At the rev-vdW-DF2 level, the band of the Si-O stretch of OH bonded to Si (mixed with the wag of CH2 bonded to C and Ru; motion of the slab's own bonds; the higher in wavenumber of 2 such; one mode per cell) at the reacting site after the step O-H* + Ru(EtCp)(dmpd) → O-Ru(dmpd)* + EtCpH (dmpd = 2,4-dimethylpentadienyl) on α-cristobalite SiO2(101) with 4.9 single silanols per nm² (1.6 nm² cell) (remark: the product may have lower forms) shows an average bond length for the stretching mode of 1.635 Å.